First-principles data

Re on Hf's site in amorphous Hf41Si11N48, mean over sites; RPBE on r2SCAN geometries (remark: not checked against measurements; a learned potential made the glass; the electronic state varies in some hops; some hops don't start from their lowest state; some hops end in hardly any well; sites were chosen for an easy hop of the host's atom); barrier to jump into a neighbouring Hf vacancy: 1.49 eV; activation energy of the vacancy hop relative to that of Hf itself (difference in barriers minus vacancy binding): 0.26 eV